DFT results

According to r2SCAN molecular dynamics, the recoil ejection of O from the surface of α-cristobalite SiO2(101) with 4.9 Si-H per nm² (kick along the outward normal to the O atom, which has 2 O-Si bonds to the surface and lies 1.34 Å below the highest atom, 1.63 nm² cell at 0 K, one trajectory after a recoil of 12.53 eV) has an upward displacement of the O atom at 74.47 fs of 3.51 angstrom and an upward displacement of the O atom at 101.75 fs of 4.02 angstrom.
According to scalar-relativistic LDA, an isolated Nb⁰–Nb⁰ atom pair (lowest state identified, atoms colliding head-on, vs. initial relative kinetic energy) (remark: not checked against measurements) has a r$_{min}$ at 1 eV of 1.577 angstrom, a r$_{min}$ at 3 eV of 1.543 angstrom, a r$_{min}$ at 10 eV of 1.456 angstrom, a r$_{min}$ at 30 eV of 1.317 angstrom, a r$_{min}$ at 100 eV of 1.109 angstrom and a r$_{min}$ at 300 eV of 0.899 angstrom.
According to ωB97M-V//r2SCAN+rVV10, the reaction Y* + 3 F* + 2 H(Me2amd)(g) → Y vacancy + YF(Me2amd)2(g) + 2 HF(g) (Me2amd = N,N'-dimethylacetamidinate) at a top Y atom (originally bonded to 8 F) on YF$_3$ (010) surface (surface area of 1.66 nm² per cell) (remark: r2SCAN+rVV10 missed its lab check on which materials etch) has an energy of the overall reaction per atom removed of 7.04 eV.
According to r2SCAN+rVV10, the reaction Mo(NMe2)4 → Mo(NMe2)3* + NMe2* (Mo(NMe2)4 = tetrakis(dimethylamido)molybdenum) on bare C54-TiSi$_2$(001) slab (A = 1.57 nm² per cell) (remark: not checked against measurements; a structure isn't fully relaxed; other bonds change too; the slab has a lower form) has an energy of the adsorbed products relative to the separated reactants, with surface annealing of -4.07 eV.